First-principles data

PBEsol gives TiSiO₄ (P2) (ε_biax = +3% in the (100) plane, all other strains zero) a total energy per atom referenced to zero strain of 3.299 meV atom⁻¹ and an avg. in-plane stress (+ = tension) of 1.930 GPa.
PBE predicts that RbC8 (Fddd) (+1.2% uniaxial strain along [010]) has a V/N of 13.6 A^3/atom.
PET-MAD-S 1.6 (machine-learned potential) predicts that Sc₂PCl₃ (P4/mmm) (under uniaxial strain of +1.5% in the [110] direction) has a total energy per atom referenced to zero strain of 1.767 meV atom⁻¹ and a longitudinal stress in uniaxial tension (+) or compression (−) of 1.641 GPa.
PBE predicts that HfZrCrN3 (Imm2) (at 2 GPa) (remark: doubtful) has an electronic DOS in a window of about ±0.2 eV centered on the Fermi energy of 0.423 states/eV per atom.
PBE predicts that CdPb₆Se₂Te₅ (R3m) (lattice fixed to that of CdHg₆Se₂Te₅) has a mean nearest-neighbour distance of 2.933 Å and a mean distance d_avg of the 4 nearest atoms from the Pb site of 3.037 Å.
PBEsol+U gives MgNiO₂ (P-3m1) (remark: doubtful) a directionally averaged hole effective mass (harmonic mean) of 1.364 m₀.
MACE-MPA-0 (machine-learned potential) gives Sr₂HfRuO₆ (C2/m) (biaxially strained by +1.5% in the (001) plane) a total energy per atom referenced to zero strain of 4.221 meV atom⁻¹ and an avg. in-plane stress (+ = tension) of 3.396 GPa.
PBEsol predicts that CaZn₂P₂ (P-3m1) (ε_biax = +2% in the (0001) plane, all other strains zero) has a directionally averaged hole effective mass (harmonic mean) of 0.253 m₀, a total energy per atom referenced to zero strain of 8.389 meV atom⁻¹ and an avg. in-plane stress (+ = tension) of 3.652 GPa.